Simulation summary

Crystal	Case	Theory	Remark	Result
Mo(PhEt)2 adsorbed on Mo(110) precovered with 4.6 H per nm²	1.75 nm² cell, PhEt: ethylbenzene	RPBE//rev-vdW-DF2	the same calculation in rev-vdW-DF2 missed its lab check on clean surfaces	adsorbate binding energy (negative = attractive) 0.50 eV; weakening of adsorption relative to the clean surface (positive if weaker) 0.28 eV
Al substituting for Ta in amorphous Ta50N32O18	site average	RPBE on r2SCAN geometries	not checked against measurements; a learned potential made the glass; some hops don't start from their lowest state; sites were chosen for an easy hop of the host's atom	attractive interaction energy with a neighbouring Ta vacancy (negative if repulsive) 0.34 eV